First-principles data

* (101)-oriented alpha-cristobalite SiO2 with 4.9 Q3 Si-OH surface sites per nm², band of the O-H stretch of weakly hydrogen-bonded OH bonded to Si (the lower in wavenumber of 2 such; 2 modes per cell) at the reacting site before the step O-H* + SiMe3(NMe2) → O-SiMe3* + HNMe2, simulation cell of 1.6 nm²: r²SCAN+rVV10 (remark: not checked against measurements) absolute IR intensity A per cell (E-field perpendicular to the surface) 36 km/mol
* H-passivated Si(100)-2×1 surface made up of H–Si–Si–H dimers, band of the rock of CH2 bonded to C and Si (mixed with the rock of CH2 bonded to two C; one mode per cell) at the reacting site after the step Si-H* + Si(nPr)Cl3 → Si-Si(nPr)Cl2* + HCl, simulation cell of 1.2 nm²: DFT (PBEsol) (remark: not checked against measurements; the product may have lower forms) absolute IR intensity A per cell (E-field perpendicular to the surface) 13 km/mol